Simulation summary

bare α-Al2O3(1-102), S atom (in SH; bonded to H, and to Al of the surface; accepting an H bond from O) of reacted H2S (split into SH (on Al) and H (on O)), coverage 0.82 per nm²; r²SCAN+rVV10 (remark: other products may be lower); sulfur–hydrogen bond length 1.35 Å; S–Al bond length to the surface 2.31 Å; H-bond distance as acceptor, measured to the H on the donor O 2.07 Å; height above the topmost non-hydrogen atom of the adsorbate-free surface 2.0 Å